Calculations on the complex formed by Hf-site Sc and Hf-site Zr in HfO2 in No. 29 with r²SCAN (remark: the host may rearrange around Sc_Hf(+1)) yield a binding energy of the complex for Sc_Hf (q = +1) + Zr_Hf (q = 0) -> (Sc_Hf–Zr_Hf) (q = +1) (> 0 is attractive) of -0.04 eV.